Calculated properties

Within HSE, zinc-blende AlP (F-43m) is found to have a TO phonon at Γ of 443 cm⁻¹. As measured, it has a zone-centre TO phonon of 439.4 cm⁻¹ (zincblende, single crystal). B1 rubidium iodide was studied in B3LYP, where its TO phonon at Γ equals 62.1 cm⁻¹. In the lab, it shows a zone-centre TO phonon of 75 cm⁻¹ (infrared reflectivity oscillator fit). Within LAK, zinc-blende CdTe (F-43m) is found to have a TO phonon at Γ of 130 cm⁻¹. In the lab, it shows a zone-centre TO phonon of 140 cm⁻¹ (cubic). zinc-blende ZnS (F4̄3m) was studied in GGA-PBEsol, where its TO phonon at Γ equals 279 cm⁻¹. Experiment gives it a zone-centre TO phonon of 274 cm⁻¹ (zincblende). Within GGA-PBE, potassium lead chloride (P2₁/c) (remark: it relaxed far from the starting structure; the highest polar mode's) is found to have a TO phonon at Γ of 205 cm⁻¹. Ruddlesden-Popper strontium orthotitanate was studied in r²SCAN (remark: the highest polar mode's), where its TO phonon at Γ equals 545 cm⁻¹. pyrochlore Y2Ti2O7 (Fd-3m) was studied in revPBE+D3 (remark: the highest polar mode's), where its TO phonon at Γ equals 530 cm⁻¹. Within revPBE, zinc-blende InSb (F-43m) is found to have a TO phonon at Γ of 160 cm⁻¹. When it is measured, the zone-centre TO phonon is 22.6 meV (300 K). Within PBE0, alpha-sodium iridate (remark: the highest polar mode's) is found to have a TO phonon at Γ of 587 cm⁻¹. Rb2ZrF6 (P-3m1) was studied in HSEsol (remark: the highest polar mode's), where its TO phonon at Γ equals 509 cm⁻¹. cubic perovskite potassium magnesium fluoride was studied in MS2 (remark: the highest polar mode's), where its TO phonon at Γ equals 469 cm⁻¹. Within OFR2, rock-salt sodium fluoride is found to have a TO phonon at Γ of 264 cm⁻¹. When NaF (Fm-3m) is measured, the zone-centre TO phonon is 244 cm⁻¹ (cubic). wulfenite (lead molybdate) was studied in r²SCAN (remark: the highest polar mode's), where its TO phonon at Γ equals 766 cm⁻¹. Within r²SCAN, fluorite calcium fluoride is found to have a TO phonon at Γ of 262 cm⁻¹. In the lab, it shows a zone-centre TO phonon of 266 cm⁻¹ (fluorite, 298 K). cubic cadmium fluoride was studied in vdW-DF2, where its TO phonon at Γ equals 197 cm⁻¹. Experiment gives it a zone-centre TO phonon of 204 cm⁻¹ (fluorite, single crystal, infrared). Within r2SCAN+D3, KI (Fm-3m) is found to have a TO phonon at Γ of 108 cm⁻¹. Experiment gives it a zone-centre TO phonon of 101 cm⁻¹ (rock-salt, single crystal, from assignment of second-order Raman spectra). alpha-cesium chloride was studied in PBE+D3, where its TO phonon at Γ equals 89.3 cm⁻¹. Measurements on it find a zone-centre TO phonon of 99 cm⁻¹ (infrared reflectivity oscillator fit). Within BLYP, tetragonal bismuth chloride oxide (P4/nmm) (remark: it relaxed far from the starting structure; the highest polar mode's) is found to have a TO phonon at Γ of 483 cm⁻¹. NaCl-type indium monotelluride was studied in HSEsol, where its TO phonon at Γ equals 85.9 cm⁻¹. Within PBE0, Aurivillius-phase strontium bismuth niobate (Cmc2₁) (remark: the highest polar mode's) is found to have a TO phonon at Γ of 905 cm⁻¹. Within HSE06+D3, tetragonal bismuth oxide bromide (remark: the highest polar mode's) is found to have a TO phonon at Γ of 485 cm⁻¹. ZrSnS3 (Pnma) was studied in r2SCAN+D3 (remark: the highest polar mode's), where its TO phonon at Γ equals 338 cm⁻¹. Within r2SCANh, scheelite-type strontium tungstate (remark: the highest polar mode's) is found to have a TO phonon at Γ of 818 cm⁻¹. Within HSE, normal spinel zinc ferrite (remark: the highest polar mode's) is found to have a TO phonon at Γ of 527 cm⁻¹. Within r2SCAN0, berndtite (tin disulfide) (P3̄m1) (remark: the highest polar mode's) is found to have a TO phonon at Γ of 359 cm⁻¹. BiTeI (P3m1) was studied in HSEsol (remark: the highest polar mode's), where its TO phonon at Γ equals 156 cm⁻¹. cadmium chloride (R3̄m) was studied in r2SCAN+D3 (remark: the highest polar mode's), where its TO phonon at Γ equals 207 cm⁻¹. Within r2SCAN+rVV10, tetragonal barium tungstate (remark: the highest polar mode's) is found to have a TO phonon at Γ of 814 cm⁻¹. rutile tin dioxide was studied in PBE0 (remark: the highest polar mode's), where its TO phonon at Γ equals 600 cm⁻¹. Within PBE0, spinel zinc thiochromite (remark: the highest polar mode's) is found to have a TO phonon at Γ of 384 cm⁻¹. Within PET-MAD, harmonic, on a structure that the potential relaxed and DFT didn't, NaI (Fm-3m) is found to have a TO phonon at Γ of 116 cm⁻¹. When it is measured, the zone-centre TO phonon is 117 cm⁻¹ (infrared reflectivity oscillator fit). Within HSE, ilmenite cobalt(II) titanate (remark: the highest polar mode's) is found to have a TO phonon at Γ of 700 cm⁻¹.